Simulation summary

| Crystal | Space group | Theory | Hole mass (harmonic mean over directions) [m_e] |
|---|---|---|---|
| Bi2CoAlO6 | R3 | DFT-PBEsol | 1.796 |